DFT results

Compound; Symmetry; Method; DOS near E_F (about ±0.4 eV) [states/eV per atom]; Frequency of the highest optical mode at Γ in the computed cell [cm⁻¹]
HfLi₂V; Pmmm; DFT-PBE; 0.815; 462.6